We ran HSEsol on the (110) surface of HfZrAuAg (space group P4mm) (4.9 Å film) (remark: doubtful: it includes the strain energy of another functional's geometry) and found that its specific surface energy is 1.74 J m⁻².
When a 2D sheet of In₅GaTeSe₅ (space group Cm, No. 8) (2 ML) is calculated with HSE06+D3, the calculated minimum direct band gap is 1.772 eV.
We ran GGA-PBEsol on a neutral missing Au atom (10-fold site) in Mn₂Au₃ (space group Fmmm, No. 69) (30-site supercell) and found that its mean density of states in a window of roughly ±0.4 eV centred on E_F is 0.525 states/eV per atom, its net spin magnetic moment per cell is 0.000 Bohr magnetons and its highest spin moment of any atom is 3.908 Bohr magnetons.
When a neutral Rb vacancy in RbKCd2As2 (space group P-3m1) (24-atom cell, from the pure elements) is calculated with DFT-LDA (remark: doubtful: it includes the strain energy of another functional's geometry), the energy of formation is 2.36 eV.
We ran optB88-vdW on a neutral missing Pd atom (next to 2 Ca, 2 Nb and 8 Pd) in CaNbPd₆ (space group P4/mmm, No. 123) (32-atom supercell, elemental reference states) (remark: doubtful: it includes the strain energy of another functional's geometry) and found that its energy of formation is 1.69 eV.
We ran GGA-PBEsol on the (001) CmAs surface (space group Fm-3m, No. 225) (8.7 Å slab) and found that its mean density of states in a window of roughly ±0.2 eV centred on E_F is 0.143 states/eV per atom and its highest spin moment of any atom is 6.668 Bohr magnetons.
We ran r²SCAN on a Sn dopant on an In site in Na₃Ca₃InP₄ (space group P6₃mc, No. 186) (1 in every 4 substituted) and found that its calculated widest band gap in the vicinity of the Fermi level is 1.120 eV and its calculated energy separation between the highest filled and lowest empty states is 0.000 eV.
When Sn₃GeS₄Se₄ (space group Pm, No. 6) is calculated with rVV10, the calculated band gap is 0.26 eV.
When an As dopant on a Ge site (site 1 of 3) in ZrTiNi₂Ge₄ (space group P4mm, No. 99) (1 in every 16 substituted) is calculated with r²SCAN, the energy of substitution is -0.42 eV.
We ran r²SCAN on the (10-11) Co₅Te₆ surface (space group R-3, No. 148) (10.8 Å slab) and found that its specific surface energy is 0.61 J m⁻².
When Sc₄Pt₃Ga (space group R-3m, No. 166) is calculated with HSE, the mean density of states in a window of roughly ±0.4 eV centred on E_F is 0.431 states/eV per atom.
When a neutral Pd vacancy in Pt4Pd4Bi (space group I4/mmm) (27-atom cell, from the pure elements) is calculated with HSE (remark: doubtful: it includes the strain energy of another functional's geometry), the energy of formation is 1.05 eV.
When the (100) CaRuAsF surface (space group P4/nmm, No. 129) (12.1 Å slab) is calculated with AM05 (remark: doubtful: it includes the strain energy of another functional's geometry), the specific surface energy is 1.35 J m⁻².
When a Si dopant on a Ge site in Sc₃NiGa₃Ge₂ (space group P31m, No. 157) (1 in every 6 substituted) is calculated with r²SCAN-L (remark: doubtful: it includes the strain energy of another functional's geometry), the energy of substitution is 0.06 eV.
When a Ru dopant on a Si site in Ba₃SiO₅ (space group I4/mcm, No. 140) (1 in every 4 substituted) is calculated with r²SCAN+D3(BJ)-ATM, the energy of substitution is 8.50 eV.
We ran GGA-PBEsol on a Cu dopant on a Co site (site 1 of 2) in Mn₄RuCo₃ (space group Pmmm, No. 47) (1 in every 12 substituted) and found that its mean density of states in a window of roughly ±0.4 eV centred on E_F is 0.962 states/eV per atom, its spin polarisation of the electronic states near the Fermi level is 59.02 %, its net spin magnetic moment per cell is 58.7 Bohr magnetons and its highest spin moment of any atom is 2.758 Bohr magnetons.
We ran r²SCAN on the (110) Zn₃Al surface (space group P4/mmm, No. 123) (11.8 Å slab) and found that its calculated band gap is 0.00 eV.
When beta-ZrSi is calculated with r²SCAN, the mean density of states in a window of roughly ±0.4 eV centred on E_F is 0.318 states/eV per atom.
We ran HSE on the (010) MgZn₃S₄ surface (space group Cm, No. 8) (3.8 Å slab) and found that its electron affinity is 2.79 eV.
When the (100) surface of Zn5SSe2Te2 (space group I-4m2) (6.1 Å film) is calculated with HISS+SOC, the calculated band gap is 2.58 eV.
We ran GGA-PBEsol on a neutral missing Rb atom (site 3 of 3) in FrRb₃Te₂ (space group P-4m2, No. 115) (24-atom supercell, elemental reference states) and found that its energy of formation is 2.59 eV.
We ran PET-OMAD-S (machine-learned potential) on the (001) RuGeSi surface (space group P4/nmm, No. 129) (10.7 Å slab) and found that its specific surface energy is 1.14 J m⁻².
When a Bi dopant on a Mn site in Cd₂MnHgTe₄ (space group Pmm2, No. 25) (1 in every 4 substituted) is calculated with DFT-LDA (remark: doubtful: it includes the strain energy of another functional's geometry), the energy of substitution is 1.04 eV.
When MnFe₃ (space group P4/mmm, No. 123) is calculated with GGA-PBEsol, the magnetic moment per atom is 1.79 μB/atom.